AuGeZn [F-43m] | PBEsol with the coupling to phonons | Sommerfeld constant γ: 3.12 mJ/(mol K²)
CuHo2Sb4 [P42/nmc] | r²SCAN+rVV10 | largest principal value of the plasma frequency tensor: 5.96 eV | range of the plasma energy ħω_p over all directions (highest minus lowest): 4.36 eV